DFT results

At the HSE06 on r2SCAN geometries level, an O atom (bonded to 1 In, 1 Ga and 1 Zn; 2.84 Å from the defect) at an O vacancy (charge 0; the missing O was bonded to 1 In, 2 Ga and 1 Zn; nearest metals Ga at 1.5 Å, Ga at 1.7 Å, Zn at 2.2 Å, In at 2.4 Å and Ga at 3.5 Å) in amorphous InGaZnO4 (remark: such values missed their lab check; a learned potential made the glass) shows a ¹⁷O quadrupolar coupling constant C_Q of 5.63 MHz.
At the HSE06 on r2SCAN geometries level, an O atom (bonded to 2 In, 1 Ga and 1 Zn at 1.91 to 2.32 Å) in In-Ga-Zn oxide (amorphous, 2:1:2 metal atomic ratio) (defect-free, quenched sample 2) (remark: such values missed their lab check; a learned potential made the glass; the sign means little, as η is near 1) shows a ¹⁷O quadrupolar coupling constant C_Q of 2.76 MHz.
According to LAK on r2SCAN geometries, an O atom (bonded to 2 In and 2 Zn at 1.97 to 2.36 Å) in amorphous In-Ga-Zn oxide (In:Ga:Zn = 2:1:3) (defect-free, quenched sample 1) (remark: such values missed their lab check; a learned potential made the glass) has a ¹⁷O quadrupolar coupling constant C_Q of 2.46 MHz.
According to LAK on r2SCAN geometries, an O atom (bonded to 2 Ga and 2 Zn; 2.66 Å from the defect) at an O vacancy holding two H (charge +2; as one H on metal and a hydroxyl; the missing O was bonded to 2 Ga and 1 Zn; nearest metals Ga at 1.7 Å, Ga at 2.1 Å, Zn at 2.2 Å, Zn at 3.3 Å and Zn at 3.5 Å) in amorphous Ga-Zn oxide (Ga:Zn = 1:1) (remark: such values missed their lab check; a learned potential made the glass) has a ¹⁷O quadrupolar coupling constant C_Q of 2.05 MHz.
According to LAK on r2SCAN geometries, an O atom (bonded to 3 In and 1 Ga; 3.47 Å from the defect) at interstitial H (charge +1; as a hydroxyl; nearest metals Ga at 2.5 Å, In at 2.7 Å, Ga at 2.9 Å, Ga at 3.2 Å and In at 3.2 Å) in amorphous oxide of In and Ga in the atomic ratio 3:1 (remark: such values missed their lab check; a learned potential made the glass; the sign means little, as η is near 1) has a ¹⁷O quadrupolar coupling constant C_Q of -2.16 MHz.
According to r²SCAN, an O atom (neighbours Zn at 1.98 Å (which has 5 O), Ga at 2.01 Å (5 O), In at 2.18 Å (5 O), In at 2.25 Å (5 O); 2.79 Å from the defect) at an O vacancy (charge +2; the missing O was bonded to 3 In; nearest metals In at 2.3 Å, In at 2.5 Å, In at 2.7 Å, Ga at 3.3 Å and Ga at 3.9 Å) in amorphous In-Ga-Zn oxide (In:Ga:Zn = 1:2:1) (remark: such values missed their lab check; a learned potential made the glass) has a ¹⁷O quadrupolar coupling constant C_Q of -1.73 MHz and a η_Q of 0.81.
At the HSE06 on r2SCAN geometries level, an O atom (bonded to 2 In, 1 Ga and 1 Zn; 3.23 Å from the defect) at an O vacancy (charge +2; the missing O was bonded to 2 In and 2 Zn; nearest metals Zn at 1.9 Å, In at 2.2 Å, In at 2.3 Å, Zn at 2.6 Å and Ga at 3.2 Å) in amorphous In-Ga-Zn oxide (In:Ga:Zn = 5:1:6) (remark: such values missed their lab check; a learned potential made the glass) shows a ¹⁷O quadrupolar coupling constant C_Q of 2.91 MHz.
At the r²SCAN level, an O atom (bonded to 3 In; 2.87 Å from the defect) at interstitial H (charge +1; as a hydroxyl; nearest metals In at 2.7 Å, In at 2.7 Å, In at 2.8 Å, In at 2.8 Å and In at 2.9 Å) in In-Ga-Zn oxide (amorphous, 10:1:1 metal atomic ratio) (remark: such values missed their lab check; a learned potential made the glass) shows a ¹⁷O quadrupolar coupling constant C_Q of 5.13 MHz and a η_Q of 0.50.